zinc-blende BSb was studied in TASK, where its directionally averaged hole effective mass (harmonic mean) equals 0.168 m_0.

Within GLLB-SC, GeSi5C6 (space group P3m1) (+1.5% uniaxial strain along [11-20]) is found to have a directionally averaged hole effective mass (harmonic mean) of 0.685 m_0.

Within r2SCAN, monoclinic CdMnSe₂ (space group Cm) ([001] axis strained by +2.25%, remaining dimensions unchanged) (remark: doubtful) is found to have a directionally averaged hole effective mass (harmonic mean) of 0.445 m_0.

Al3PAs2 (space group Imm2) (on the lattice of Ga3PAs2) was studied in r2SCAN, where its directionally averaged hole effective mass (harmonic mean) equals 0.292 m_0.

tetragonal ordered MgS₀.₅Se₀.₅ (space group P4/mmm) (uniaxial strain ε = -0.75% along [110]) was studied in r2SCAN, where its directionally averaged hole effective mass (harmonic mean) equals 0.458 m_0, its elastic strain energy equals 0.426 meV atom⁻¹ and its uniaxial stress (tension positive) equals -0.932 GPa.

Within PBE, Sn3GeO8 (space group P2) (remark: doubtful) is found to have a directionally averaged hole effective mass (harmonic mean) of 0.986 m_0.

rhombohedral ScGa₂AlO₆ (space group R3) was studied in revTPSS, where its directionally averaged hole effective mass (harmonic mean) equals 2.051 m_0.

Within PBE, monoclinic K₆TaNbO₁₆ (space group C2) (remark: doubtful) is found to have a directionally averaged hole effective mass (harmonic mean) of 4.275 m_0.

monoclinic CsCuH₂O₂ (space group C2) was studied in PBEsol+D3 (remark: doubtful), where its directionally averaged hole effective mass (harmonic mean) equals 5.906 m_0.

Within PBEsol, monoclinic InP₂N₃ (space group Cm) is found to have a directionally averaged hole effective mass (harmonic mean) of 0.606 m_0.

triclinic CdAl₂Se₂Te₂ (space group P1) was studied in PW91, where its directionally averaged hole effective mass (harmonic mean) equals 0.297 m_0.

Within LDA, SiS2 (space group P6222) is found to have a directionally averaged hole effective mass (harmonic mean) of 0.894 m_0.